Calculations on the vapor-phase ligand metathesis of HfH₃F with AlH₃ giving HfH₄ and AlH₂F with ωB97X-D3(BJ) yield a reaction entropy at 298 K and 1 bar of -0.6 J/(mol K) and a zero-point contribution to the reaction enthalpy of -0.1 kJ/mol.
Calculations on the gas-phase abstraction Rh(EtCp)(chd) + OH → Rh(cyclo[CH2CHCHCHCHCH])(EtCp) + H2O (chd: 1,3-cyclohexadiene) with ωB97X-D3(BJ) yield a reaction entropy at 298 K and 1 bar of 17.0 J/(mol K) and a zero-point contribution to the reaction enthalpy of -1.8 kJ/mol.
Calculations on the gas-phase oxygen transfer IrH(CO)3 + N2O → IrH(O)(CO)3 + N2 with ωB97X-D3(BJ) (remark: a species has a lower, rearranged form) yield a reaction entropy at 298 K and 1 bar of -2.1 J/(mol K) and a zero-point contribution to the reaction enthalpy of -5.4 kJ/mol.
With ωB97X-D3(BJ), we obtain for the gas-phase protolysis AlF3 + PH3 → Al(PH2)F2 + HF a reaction entropy at 298 K and 1 bar of 12.1 J/(mol K) and a zero-point contribution to the reaction enthalpy of 0.6 kJ/mol.
With ωB97X-D3(BJ), we obtain for the vapor-phase ligand metathesis of TaH₂Br₃ with SiH₄ giving TaH₃Br₂ and SiH₃Br a reaction entropy at 298 K and 1 bar of 27.7 J/(mol K) and a zero-point contribution to the reaction enthalpy of -1.4 kJ/mol.
Calculations on the gas-phase oxidative addition Ru(PhEt) + HF → RuH(PhEt)F (PhEt: ethylbenzene) with ωB97X-D3(BJ) (ωB97X-V for some structures) yield a reaction entropy at 298 K and 1 bar of -151.5 J/(mol K) and a zero-point contribution to the reaction enthalpy of 8.2 kJ/mol.
Calculations on the gas-phase oxidative addition Mo(CO)5 + GeH4 → MoH(GeH3)(CO)5 with ωB97X-D3(BJ) (remark: a species has a lower, rearranged form) yield a reaction entropy at 298 K and 1 bar of -130.5 J/(mol K) and a zero-point contribution to the reaction enthalpy of 2.1 kJ/mol.
Calculations on the gas-phase silylation Ni(CH2CHCH2)Cp + SiHCl3 → Ni(SiCl3)Cp + CH3CHCH2 with ωB97X-D3(BJ) (remark: a ground state's spin is unsure) yield a reaction entropy at 298 K and 1 bar of 47.3 J/(mol K) and a zero-point contribution to the reaction enthalpy of 1.4 kJ/mol.
With ωB97X-D3(BJ), we obtain for the gas-phase oxidative addition Ru(tmm)(CO)2 + Cl2 → Ru(tmm)Cl2(CO)2 (tmm: trimethylenemethane) (remark: a species has a lower, rearranged form) a reaction entropy at 298 K and 1 bar of -153.7 J/(mol K) and a zero-point contribution to the reaction enthalpy of 6.0 kJ/mol.
Calculations on the gas-phase silylation MoBr4 + SiH2Cl2 → Mo(SiHCl2)Br3 + HBr with ωB97X-D3(BJ) yield a reaction entropy at 298 K and 1 bar of -6.0 J/(mol K) and a zero-point contribution to the reaction enthalpy of -6.0 kJ/mol.
Calculations on the gas-phase reaction MoH2Cp2 + Si(OSiH3)3 → MoHCp2 + SiH(OSiH3)3 (second reactant: a molecular model of an E′ centre, which is a threefold Si with an unpaired electron; surface modeled: silica) with ωB97X-D3(BJ) yield a reaction entropy at 298 K and 1 bar of -13.5 J/(mol K).
Calculations on the protolytic elimination of HBr from MoBr₄ + N₂H₄ to form Mo(NH₂NH)Br₃ in the gas phase with ωB97X-D3(BJ) yield a reaction entropy at 298 K and 1 bar of -0.8 J/(mol K) and a zero-point contribution to the reaction enthalpy of -11.8 kJ/mol.
With ωB97X-D3(BJ), we obtain for the vapor-phase ligand metathesis of SiHCl₂CH₃ with Al(CH₃)₃ giving SiHCl(CH₃)₂ and Al(CH₃)₂Cl a reaction entropy at 298 K and 1 bar of 1.7 J/(mol K) and a zero-point contribution to the reaction enthalpy of 4.2 kJ/mol.
Calculations on the vapor-phase ligand metathesis of BH(CH₃)₂ with AlH₃ giving BH₂CH₃ and AlH₂(CH₃) with ωB97X-D3(BJ) yield a reaction entropy at 298 K and 1 bar of 21.4 J/(mol K) and a zero-point contribution to the reaction enthalpy of 1.5 kJ/mol.
Calculations on the protolytic elimination of HBr from SiBr₄ + CH₃C(O)OH to form SiBr₃OC(CH₃)(O) in the gas phase with ωB97X-D3(BJ) yield a reaction entropy at 298 K and 1 bar of -11.0 J/(mol K) and a zero-point contribution to the reaction enthalpy of -12.3 kJ/mol.
With ωB97X-D3(BJ), we obtain for the vapor-phase ligand metathesis of InH₂(CH₃) with SiH₄ giving InH₃ and SiH₃CH₃ a reaction entropy at 298 K and 1 bar of -13.3 J/(mol K) and a zero-point contribution to the reaction enthalpy of 0.0 kJ/mol.
Calculations on the gas-phase ligand exchange HfF4 + BBr3 → HfBrF3 + BBr2F with ωB97X-D3(BJ) yield a reaction entropy at 298 K and 1 bar of 19.9 J/(mol K) and a zero-point contribution to the reaction enthalpy of 2.5 kJ/mol.
Calculations on the gas-phase insertion MoHCp(CO)3 + SiH2 → Mo(SiH3)Cp(CO)3 with ωB97X-D3(BJ) yield a reaction entropy at 298 K and 1 bar of -166.5 J/(mol K) and a zero-point contribution to the reaction enthalpy of 19.6 kJ/mol.
Calculations on the protolytic elimination of HF from SiF₂(OH)₂ + H₂O to form SiF(OH)₃ in the gas phase with ωB97X-D3(BJ) yield a reaction entropy at 298 K and 1 bar of -9.1 J/(mol K) and a zero-point contribution to the reaction enthalpy of -1.2 kJ/mol.
Calculations on the gas-phase protolysis Co(tmeda)Cl2 + CH3CH(CH3)OH → Co(CH3CH(CH3)O)(tmeda)Cl + HCl (tmeda: tetramethylethylenediamine) with ωB97X-D3(BJ) yield a reaction entropy at 298 K and 1 bar of -36.3 J/(mol K) and a zero-point contribution to the reaction enthalpy of -13.4 kJ/mol.
With ωB97X-D3(BJ), we obtain for the gas-phase protolysis Cu(P(CH3)3)Cp + HCOOH → Cu(P(CH3)3)(HCOO) + CpH a reaction entropy at 298 K and 1 bar of 21.2 J/(mol K) and a zero-point contribution to the reaction enthalpy of -1.6 kJ/mol.
Calculations on the gas-phase reaction TiCpH3 → TiCpH2 + H with PBE0-D3(BJ) (remark: not checked against measurements) yield a reaction entropy at 298 K and 1 bar of 117 J/(mol K).
Calculations on the protolytic elimination of HCl from MoO(CH₃O)Cl₃ + CH₃OH to form MoO(CH₃O)₂Cl₂ in the gas phase with ωB97X-D3(BJ) yield a reaction entropy at 298 K and 1 bar of -32.0 J/(mol K) and a zero-point contribution to the reaction enthalpy of -8.7 kJ/mol.
With ωB97X-D3(BJ), we obtain for the gas-phase protolysis SiCl(CH3)2(NH2) + NH3 → SiCl(CH3)(NH2)2 + CH4 a reaction entropy at 298 K and 1 bar of -4.3 J/(mol K) and a zero-point contribution to the reaction enthalpy of -0.5 kJ/mol.